Relaxed structures from a DFT study of W on Si's site at the C core of the 90° Shockley partial in SiC (F-43m)

They can include metastable forms and reference structures, such as a clean host or a free molecule. Learned potentials proposed many of the starting structures, and made any amorphous part.

The defect in the dipole's cell (C288Si287W, charge +2), relaxed in r2SCAN:
576
Lattice="15.0888 -15.1411 0.0158 16.9147 15.1411 -0.0209 0 0 12.3218" pbc="T T T"
Si 17.467 -12.283 0.012
C 12.055 -10.411 0.012
Si 13.842 -9.771 0.009
C 8.442 -7.881 0.019
C 13.824 -7.882 0.008
Si 15.61 -7.252 0.006
C 15.644 -5.364 0.006
C 20.923 -5.384 0.004
Si 22.691 -4.796 0.018
Si 6.601 -4.693 0.012
Si 17.431 -4.734 0.003
C 22.739 -2.908 0.019
C 27.84 -2.905 0.007
C 6.525 -2.804 0.007
C 12.195 -2.824 0.001
C 17.537 -2.845 0
Si 2.881 -2.196 0.012
Si 14.033 -2.197 0.003
C 2.618 -0.309 0.034
C 14.294 -0.314 0.003
Si 0.824 0.324 0.001
Si 6.054 0.361 0.018
C 16.277 2.212 -0.003
C 27.265 2.172 0.006
Si 18.075 2.843 -0.007
Si 12.823 2.897 -0.001
C 18.151 4.734 0
C 23.545 4.684 0.027
C 12.866 4.765 0.004
Si 25.343 5.34 0
Si 14.628 5.375 0.001
Si 19.944 5.357 0.004
C 9.339 7.242 -0.004
C 14.635 7.257 0.004
C 19.965 7.254 0.002
Si 11.102 7.847 0.017
Si 16.401 7.884 -0.002
Si 21.753 7.891 0.007
C 11.079 9.716 0.044
C 16.364 9.774 -0.006
C 21.73 9.79 -0.003
Si 12.824 10.348 0.003
Si 18.131 10.406 -0.007
C 18.033 12.298 -0.015
Si 14.474 12.904 -0.018
Si 24.497 -2.346 0.15
Si 10.914 0.5 0.138
Si 23.525 2.764 0.053
C 25.013 -0.519 0.559
Si 8.815 0.505 1.167
C 26.451 -0.487 1.251
C 9.41 -2.733 1.45
C 13.061 -12.935 1.546
C 14.74 -10.405 1.55
C 20.032 -10.367 1.531
Si 11.132 -9.798 1.549
Si 16.513 -9.768 1.548
C 11.129 -7.889 1.55
C 16.491 -7.885 1.546
C 21.775 -7.883 1.537
Si 12.931 -7.251 1.548
Si 18.263 -7.251 1.544
Si 23.544 -7.299 1.548
C 12.966 -5.354 1.549
C 18.291 -5.37 1.543
C 7.549 -5.297 1.549
Si 20.063 -4.756 1.544
Si 9.368 -4.659 1.509
Si 14.772 -4.729 1.546
C 20.146 -2.87 1.538
C 14.878 -2.837 1.548
Si 26.947 -2.371 1.545
Si 11.339 -2.151 1.527
Si 16.694 -2.204 1.539
C 22.162 -0.383 1.486
C 16.936 -0.318 1.526
Si 18.756 0.311 1.497
Si 30.212 0.321 1.488
C 3.263 2.228 1.534
C 13.647 2.22 1.541
C 18.959 2.2 1.527
C 8.449 2.319 1.467
Si 26.225 2.748 1.516
Si 15.423 2.849 1.54
Si 20.785 2.809 1.53
Si 4.987 2.904 1.517
Si 10.2 2.946 1.525
C 15.494 4.738 1.541
C 20.843 4.711 1.542
C 26.241 4.666 1.543
C 10.219 4.796 1.538
Si 6.698 5.4 1.507
Si 11.988 5.378 1.543
Si 17.272 5.367 1.54
C 17.289 7.26 1.54
C 22.665 7.254 1.549
Si 13.747 7.866 1.544
Si 19.07 7.891 1.54
C 13.715 9.752 1.544
C 19.041 9.788 1.536
Si 15.47 10.383 1.533
Si 20.822 10.431 1.536
C 15.379 12.277 1.519
Si 17.124 12.924 1.523
C 16.899 14.819 1.521
Si 14.835 -12.287 1.55
Si 7.541 -7.226 1.56
C 23.538 -5.447 1.557
Si 25.284 -4.851 1.62
C 3.825 -2.813 1.556
Si 21.914 -2.277 1.55
Si 5.613 -2.144 1.569
C 5.338 -0.257 1.615
C 11.756 -0.3 1.59
Si 3.488 0.344 1.565
Si 13.499 0.328 1.559
C 24.374 2.106 1.65
Si 22.645 5.336 1.565
C 11.988 7.245 1.554
C 25.249 -2.996 1.706
Si 23.894 0.233 1.854
C 9.092 -0.277 2.894
W 27.413 0.229 2.902
Si 8.603 -2.103 3.022
C 29.362 -0.357 3.037
Si 21.33 0.271 3.018
Si 7.58 2.947 3.015
C 7.58 4.802 3.042
C 15.72 -12.926 3.092
Si 17.476 -12.284 3.094
C 12.045 -10.429 3.093
C 17.397 -10.402 3.088
Si 13.846 -9.778 3.09
Si 19.154 -9.76 3.081
C 8.44 -7.883 3.097
C 13.821 -7.89 3.088
C 19.132 -7.888 3.083
Si 15.611 -7.255 3.086
Si 20.895 -7.276 3.079
Si 10.236 -7.227 3.085
C 15.645 -5.367 3.085
C 20.902 -5.416 3.084
C 10.257 -5.304 3.072
Si 22.665 -4.849 3.09
Si 12.081 -4.703 3.088
Si 17.43 -4.735 3.083
Si 6.652 -4.635 3.095
C 22.674 -3.018 3.087
C 27.86 -2.89 3.096
C 12.165 -2.806 3.097
C 17.534 -2.848 3.08
C 6.646 -2.669 3.093
Si 2.875 -2.199 3.091
Si 14.023 -2.191 3.091
Si 19.32 -2.225 3.076
C 2.628 -0.307 3.09
C 14.296 -0.308 3.111
C 19.545 -0.335 3.056
Si 0.838 0.326 3.076
Si 10.865 0.346 3.092
Si 16.101 0.324 3.085
C 11.015 2.237 3.06
C 16.284 2.212 3.077
C 21.655 2.158 3.095
C 27.225 2.175 3.082
C 5.824 2.351 3.069
Si 18.082 2.842 3.072
Si 29.098 2.833 3.07
Si 12.789 2.853 3.076
C 12.846 4.736 3.082
C 18.157 4.736 3.077
C 23.542 4.684 3.127
Si 25.341 5.339 3.088
Si 9.343 5.397 3.073
Si 14.617 5.36 3.081
Si 19.951 5.361 3.081
C 14.628 7.246 3.083
C 9.338 7.254 3.081
C 19.975 7.266 3.08
Si 11.107 7.842 3.1
Si 16.397 7.878 3.08
Si 21.768 7.909 3.085
C 11.091 9.704 3.125
C 16.361 9.77 3.076
C 21.762 9.83 3.076
Si 12.83 10.339 3.089
Si 18.129 10.403 3.075
C 18.029 12.296 3.067
Si 14.508 12.874 3.06
Si 6.017 0.501 3.217
Si 23.511 2.77 3.177
Si 24.348 -2.352 3.262
C 23.846 -0.511 3.723
Si 8.109 0.51 4.252
C 22.305 -0.5 4.402
C 13.054 -12.938 4.634
Si 14.833 -12.292 4.635
C 14.738 -10.408 4.632
C 20.031 -10.363 4.631
Si 11.15 -9.772 4.638
Si 16.512 -9.77 4.629
C 11.139 -7.874 4.624
C 16.489 -7.887 4.627
C 21.779 -7.879 4.62
Si 18.261 -7.254 4.623
Si 23.547 -7.286 4.636
Si 7.54 -7.226 4.638
Si 12.937 -7.245 4.627
C 12.972 -5.353 4.623
C 18.287 -5.375 4.624
C 23.545 -5.425 4.642
C 7.549 -5.3 4.634
Si 20.058 -4.768 4.622
Si 9.365 -4.661 4.624
Si 14.775 -4.729 4.625
C 20.134 -2.892 4.619
C 3.808 -2.831 4.626
C 14.885 -2.841 4.624
C 9.403 -2.735 4.62
Si 21.901 -2.33 4.611
Si 26.975 -2.334 4.644
Si 16.695 -2.204 4.621
Si 5.579 -2.145 4.63
C 26.726 -0.388 4.574
C 16.938 -0.318 4.62
Si 3.426 0.336 4.65
Si 13.435 0.34 4.647
Si 18.736 0.316 4.602
Si 30.205 0.318 4.614
C 3.256 2.229 4.625
C 13.635 2.222 4.62
C 18.946 2.206 4.616
C 8.439 2.321 4.55
Si 15.42 2.846 4.617
Si 20.765 2.825 4.62
Si 4.984 2.91 4.622
Si 10.195 2.9 4.598
C 15.492 4.736 4.62
C 20.836 4.723 4.626
C 26.274 4.722 4.628
C 10.215 4.768 4.608
Si 22.638 5.348 4.649
Si 6.701 5.399 4.594
Si 11.983 5.367 4.625
Si 17.271 5.364 4.619
C 11.986 7.238 4.636
C 17.288 7.256 4.62
C 22.662 7.261 4.63
Si 13.747 7.861 4.625
Si 19.068 7.886 4.62
C 13.718 9.744 4.626
C 19.037 9.781 4.615
Si 15.47 10.384 4.619
Si 20.817 10.422 4.615
C 15.38 12.282 4.611
Si 17.128 12.927 4.609
C 16.91 14.823 4.596
Si 25.299 -4.835 4.681
C 25.281 -2.966 4.733
Si 11.296 -2.153 4.652
C 5.166 -0.283 4.684
C 11.575 -0.269 4.695
C 24.545 2.156 4.743
Si 26.302 2.847 4.688
Si 24.922 0.294 4.974
C 7.826 -0.285 5.962
Si 21.499 0.264 6.05
Si 8.321 -2.137 6.095
C 19.631 -0.336 6.1
C 29.362 -0.34 6.133
Si 27.587 0.285 6.134
C 21.684 2.162 6.137
C 5.875 2.256 6.146
Si 7.59 2.933 6.103
C 7.579 4.79 6.128
Si 9.344 5.385 6.147
C 15.715 -12.926 6.177
Si 17.469 -12.282 6.176
C 12.054 -10.412 6.174
C 17.397 -10.397 6.17
Si 13.843 -9.771 6.174
Si 19.152 -9.742 6.164
C 8.441 -7.876 6.18
C 13.824 -7.882 6.169
C 19.138 -7.869 6.164
Si 15.611 -7.252 6.168
Si 20.907 -7.256 6.161
Si 10.241 -7.235 6.167
C 15.645 -5.363 6.167
C 20.928 -5.38 6.165
C 10.272 -5.328 6.152
Si 22.697 -4.79 6.182
Si 6.601 -4.692 6.173
Si 12.091 -4.713 6.163
Si 17.431 -4.734 6.164
C 22.754 -2.899 6.181
C 27.853 -2.917 6.174
C 6.525 -2.803 6.168
C 12.195 -2.824 6.162
C 17.537 -2.844 6.161
Si 2.882 -2.196 6.176
Si 14.033 -2.197 6.164
Si 19.332 -2.221 6.152
C 2.623 -0.309 6.198
C 14.293 -0.314 6.164
Si 0.83 0.325 6.178
Si 16.09 0.323 6.152
Si 6.054 0.361 6.179
C 16.277 2.212 6.158
C 27.267 2.161 6.167
C 11.071 2.346 6.153
Si 18.074 2.844 6.155
Si 23.521 2.774 6.237
Si 29.055 2.845 6.163
Si 12.823 2.897 6.16
C 18.151 4.735 6.161
C 23.543 4.69 6.191
C 12.866 4.765 6.165
Si 25.34 5.348 6.177
Si 14.628 5.376 6.163
Si 19.944 5.358 6.166
C 9.34 7.243 6.156
C 14.635 7.257 6.166
C 19.965 7.255 6.163
Si 11.103 7.847 6.179
Si 16.401 7.884 6.161
Si 21.753 7.891 6.168
C 11.082 9.717 6.205
C 16.365 9.774 6.159
C 21.73 9.791 6.158
Si 12.829 10.341 6.168
Si 18.132 10.406 6.156
C 18.034 12.298 6.151
Si 14.483 12.901 6.152
Si 24.517 -2.326 6.329
Si 10.914 0.5 6.299
C 25.058 -0.494 6.764
Si 8.815 0.505 7.328
C 26.58 -0.496 7.474
C 9.411 -2.732 7.61
C 22.167 -0.38 7.644
C 8.449 2.319 7.628
C 13.053 -12.934 7.711
Si 14.822 -12.29 7.716
C 14.739 -10.405 7.712
C 20.032 -10.367 7.692
Si 11.131 -9.795 7.718
Si 16.511 -9.768 7.71
C 11.13 -7.885 7.709
C 16.492 -7.884 7.707
C 21.776 -7.882 7.698
Si 18.263 -7.25 7.705
Si 23.545 -7.297 7.71
Si 7.541 -7.223 7.723
Si 12.932 -7.249 7.711
C 12.966 -5.352 7.709
C 18.292 -5.369 7.704
C 23.541 -5.445 7.717
C 7.549 -5.295 7.71
Si 20.064 -4.755 7.705
Si 9.368 -4.658 7.67
Si 14.772 -4.728 7.708
C 20.148 -2.869 7.698
C 3.825 -2.813 7.719
C 14.878 -2.836 7.709
Si 21.917 -2.274 7.711
Si 26.961 -2.335 7.72
Si 11.339 -2.151 7.688
Si 16.693 -2.204 7.7
Si 5.613 -2.144 7.731
C 16.935 -0.317 7.686
Si 3.489 0.344 7.73
Si 13.499 0.328 7.72
Si 18.755 0.312 7.659
Si 30.186 0.317 7.686
C 3.263 2.228 7.698
C 13.647 2.22 7.702
C 18.957 2.201 7.688
Si 26.254 2.74 7.725
Si 15.423 2.85 7.701
Si 20.784 2.81 7.695
Si 4.987 2.904 7.679
Si 10.2 2.946 7.686
C 15.494 4.738 7.703
C 20.843 4.712 7.704
C 26.241 4.67 7.702
C 10.219 4.796 7.698
Si 22.645 5.338 7.731
Si 6.698 5.401 7.669
Si 11.988 5.378 7.704
Si 17.272 5.368 7.702
C 11.988 7.245 7.716
C 17.289 7.26 7.702
C 22.665 7.256 7.711
Si 13.747 7.868 7.708
Si 19.07 7.891 7.702
C 13.714 9.751 7.71
C 19.041 9.788 7.699
Si 15.466 10.391 7.699
Si 20.822 10.432 7.698
C 15.373 12.281 7.689
Si 17.116 12.929 7.689
C 16.889 14.822 7.683
Si 25.287 -4.843 7.783
C 5.338 -0.257 7.777
C 11.756 -0.3 7.75
C 24.377 2.112 7.815
C 25.261 -2.992 7.87
Si 23.903 0.239 8.026
C 9.092 -0.277 9.055
Si 27.409 0.273 9.127
C 17.396 -10.403 9.249
Si 19.152 -9.761 9.242
C 13.824 -7.886 9.248
C 19.131 -7.889 9.244
Si 15.61 -7.254 9.247
Si 20.894 -7.276 9.24
Si 10.236 -7.225 9.246
C 15.645 -5.366 9.245
C 20.902 -5.418 9.244
C 10.257 -5.302 9.233
Si 12.082 -4.702 9.249
Si 17.43 -4.735 9.243
C 22.672 -3.022 9.246
C 17.533 -2.848 9.24
Si 19.32 -2.224 9.235
Si 8.603 -2.103 9.184
C 19.544 -0.335 9.215
C 29.276 -0.334 9.177
Si 0.829 0.325 9.236
Si 16.101 0.324 9.246
Si 21.331 0.27 9.176
C 11.015 2.237 9.221
C 16.284 2.212 9.238
C 27.242 2.167 9.225
C 5.824 2.351 9.231
Si 18.081 2.842 9.234
Si 29.035 2.829 9.224
Si 7.58 2.947 9.176
Si 12.789 2.854 9.237
C 12.845 4.736 9.244
C 18.157 4.736 9.239
C 7.58 4.801 9.203
Si 25.345 5.338 9.249
Si 9.343 5.397 9.234
Si 14.616 5.361 9.243
Si 19.951 5.361 9.243
C 14.628 7.247 9.246
C 9.338 7.253 9.242
C 19.975 7.266 9.241
Si 16.395 7.881 9.242
Si 21.768 7.909 9.247
C 16.359 9.771 9.239
C 21.762 9.83 9.238
Si 18.126 10.405 9.236
C 18.025 12.296 9.229
Si 14.467 12.915 9.219
C 15.715 -12.926 9.253
Si 17.47 -12.284 9.255
C 12.05 -10.419 9.252
Si 13.838 -9.777 9.25
C 8.441 -7.881 9.258
Si 22.664 -4.85 9.25
Si 6.652 -4.634 9.256
C 27.847 -2.9 9.263
C 12.165 -2.805 9.258
C 6.647 -2.669 9.255
Si 2.871 -2.198 9.252
Si 14.023 -2.19 9.252
C 2.623 -0.307 9.251
C 14.296 -0.307 9.272
Si 10.865 0.346 9.253
C 21.654 2.158 9.255
Si 23.518 2.767 9.342
C 23.542 4.686 9.289
Si 11.105 7.843 9.261
C 11.09 9.701 9.286
Si 12.825 10.354 9.254
Si 24.347 -2.352 9.42
Si 6.018 0.501 9.378
C 23.838 -0.516 9.871
Si 8.109 0.51 10.414
C 22.301 -0.504 10.559
C 26.722 -0.377 10.703
Si 30.159 0.314 10.732
C 8.439 2.32 10.711
C 13.037 -12.937 10.787
Si 14.815 -12.295 10.79
C 14.735 -10.409 10.791
C 20.03 -10.364 10.792
Si 11.149 -9.772 10.79
Si 16.508 -9.772 10.789
C 11.14 -7.872 10.786
C 16.488 -7.888 10.788
C 21.777 -7.881 10.781
Si 18.259 -7.255 10.783
Si 23.545 -7.288 10.797
Si 7.541 -7.227 10.799
Si 12.937 -7.244 10.787
C 12.972 -5.352 10.784
C 18.285 -5.377 10.784
C 23.542 -5.43 10.803
C 7.549 -5.301 10.795
Si 20.056 -4.77 10.782
Si 25.296 -4.834 10.839
Si 9.365 -4.661 10.785
Si 14.775 -4.728 10.785
C 20.131 -2.894 10.779
C 3.808 -2.832 10.786
C 14.885 -2.841 10.785
C 9.403 -2.735 10.782
Si 21.896 -2.332 10.765
Si 26.952 -2.276 10.786
Si 11.296 -2.153 10.813
Si 16.696 -2.204 10.781
Si 5.578 -2.145 10.791
C 5.165 -0.284 10.845
C 16.938 -0.319 10.781
Si 3.424 0.336 10.808
Si 13.435 0.34 10.809
Si 18.736 0.315 10.762
C 3.256 2.228 10.784
C 13.635 2.222 10.781
C 18.946 2.205 10.777
Si 15.42 2.846 10.778
Si 20.766 2.823 10.779
Si 26.329 2.821 10.789
Si 4.983 2.909 10.782
Si 10.195 2.9 10.759
C 15.491 4.735 10.781
C 20.836 4.721 10.787
C 26.277 4.716 10.783
C 10.215 4.767 10.769
Si 22.639 5.347 10.808
Si 6.7 5.398 10.754
Si 11.983 5.368 10.786
Si 17.271 5.364 10.779
C 11.986 7.237 10.797
C 17.288 7.256 10.78
C 22.662 7.261 10.792
Si 13.746 7.864 10.787
Si 19.068 7.886 10.781
C 13.714 9.747 10.788
C 19.037 9.78 10.775
Si 15.463 10.393 10.777
Si 20.816 10.422 10.776
C 15.367 12.289 10.766
Si 17.114 12.93 10.765
C 16.886 14.825 10.75
C 25.273 -2.976 10.892
C 11.575 -0.269 10.856
C 24.552 2.145 10.897
Si 24.965 0.265 11.083
C 7.826 -0.285 12.123
Si 21.502 0.26 12.203
Si 27.567 0.294 12.201
C 15.712 -12.927 12.332
C 17.395 -10.398 12.33
Si 19.151 -9.743 12.324
C 19.136 -7.871 12.324
Si 20.904 -7.258 12.322
Si 10.241 -7.237 12.326
C 10.272 -5.329 12.314
Si 12.091 -4.714 12.324
Si 19.331 -2.222 12.311
Si 8.321 -2.138 12.255
C 19.632 -0.338 12.261
C 29.348 -0.336 12.296
Si 16.09 0.323 12.313
C 21.685 2.158 12.296
C 5.875 2.256 12.306
C 11.071 2.346 12.314
Si 29.052 2.846 12.312
Si 7.59 2.933 12.264
C 7.579 4.79 12.289
Si 9.344 5.384 12.308
